1. La2Ni8AlGa (P-6m2, no. 187), shear strain of +4.5% between the [1-100] and [0001] directions: GGA-PBE DOS within ~0.4 eV of E_F 0.673 states/eV per atom